(110) ZrIrCoZn surface (space group F-43m), 6.5 Å thick film; MACE-MPA-0 (machine-learned potential); surface energy: 1.73 J m⁻²
Sc<sub>6</sub>Zr<sub>2</sub>O (space group C2/m); r2SCAN meta-GGA; shortest interatomic contact: 2.186 angstrom
Pd2PtB2 (space group C2); BLYP (remark: doubtful: it includes the strain energy of another functional's geometry); mixing energy relative to Pt<sub>3</sub>B<sub>2</sub> and Pd<sub>3</sub>B<sub>2</sub> in the R-3c structure: -32.10 meV/atom
AgSn4Se5 (space group I4/m); PET-OMAD-S (machine-learned potential); Hill shear modulus: 18.46 GPa; VRH Young's modulus: 49.77 GPa; single-crystal elastic constant C11: 96.20 GPa; single-crystal elastic constant C12: 40.48 GPa; single-crystal elastic constant C13: 24.49 GPa; single-crystal elastic constant C33: 118.6 GPa
ScNbC<sub>2</sub> (space group P6<sub>3</sub>/mmc), W substitutional on Sc, on 1 of 8 sublattice sites; DFT (PBEsol); electronic density of states near the Fermi level (within about 0.4 eV): 0.353 states/eV per atom
magnesium metagermanate ilmenite, Mn substitutional on Mg, on 1 of 8 sublattice sites; r2SCAN meta-GGA; cell parameter a: 4.955 angstrom; c-axis lattice parameter: 13.81 angstrom; mean distance between the dopant and its 6 nearest neighbours: 2.163 angstrom; change in cell volume per atom: 0.989 %
Hf<sub>3</sub>ZrTiSe<sub>9</sub>Cl, atomically thin sheet, dopants on nearby sites; r2SCAN meta-GGA; electronic density of states near the Fermi level (within about 0.4 eV): 0.360 states/eV per atom
L12 VCo<sub>3</sub>, Zn substitutional on vanadium, on 1 of 8 sublattice sites; DFT (PBEsol); ΔE<sub>sub</sub>: 1.42 eV
(110) La<sub>4</sub>As<sub>2</sub>TeS surface (space group Imma), 9.2 Å thick film; r2SCAN meta-GGA; calculated E<sub>gap</sub>: 0.00 eV
Cr<sub>2</sub>TeO<sub>6</sub>, (001)-oriented film, thickness ~9 Å, S replacing the outermost O atoms; r2SCAN meta-GGA; net magnetic moment μ: 0.44 μB/atom
Ba<sub>2</sub>Sr<sub>2</sub>SO<sub>3</sub> (space group I4/mmm); SG4; one-third of the trace of the high-frequency dielectric tensor: 4.505; direction-averaged n(0): 2.123
V2TaNb2C5 (space group C2/m), (110) surface, 11.6 Å film; SG4; electronic density of states near the Fermi level (within about 0.2 eV): 0.430 states/eV per atom